Simulation summary

According to LDA, AuAg2CsS2 (C2/c) has a hole mass (harmonic mean over directions) of 0.548 m_e. According to HSE06, OsKF6 (R-3) has a hole mass (harmonic mean over directions) of 5.867 m_e, a largest spin moment on one atom of 2.346 μB and a median energy of the optical transitions of 12.23 eV. At the rVV10 level, C4H6N6O3 (C2/c) (under 2 GPa) (remark: doubtful) shows a hole mass (harmonic mean over directions) of 4.002 m_e. According to PBEsol, NbCsRb2O4 (I-42m) (+4.5% shear, axes [001] and [100]) (remark: doubtful) has a hole mass (harmonic mean over directions) of 2.914 m_e. According to r²SCAN-L, SrSnP2O8 (C2/m) (remark: doubtful) has a hole mass (harmonic mean over directions) of 2.134 m_e. According to LDA, GeSiO3 (P2/c) has a hole mass (harmonic mean over directions) of 3.262 m_e. According to TASK, Zn2CaRb2S4 (C2/m) (remark: doubtful) has a hole mass (harmonic mean over directions) of 1.099 m_e. According to r²SCAN+rVV10, C2As2F12N2Te4 (P2_1/c) (under 8 GPa) (remark: doubtful) has a hole mass (harmonic mean over directions) of 1.285 m_e. According to PBEsol, SnCdPb2S4 (R3m) (lattice parameters set to Pb2CdSnSe4 values) has a hole mass (harmonic mean over directions) of 0.707 m_e. According to r²SCAN, LuTaO4 (Cmc21) (+2% uniaxial strain along [001]) has a hole mass (harmonic mean over directions) of 1.927 m_e, an energy relative to the unstrained cell of 3.356 meV/atom and a uniaxial stress, positive in tension of 4.432 GPa. According to PBEsol, CsBrF6 (R-3m) (+3% axial strain in the [0001] direction) (remark: doubtful) has a hole mass (harmonic mean over directions) of 6.112 m_e. At the PBEsol level, Rh4Zr4SbAs3 (P-43m) (-2.25% strain along the [001] axis, no transverse cell relaxation) shows a hole mass (harmonic mean over directions) of 0.383 m_e, an energy relative to the unstrained cell of 7.493 meV/atom and a uniaxial stress, positive in tension of -5.643 GPa.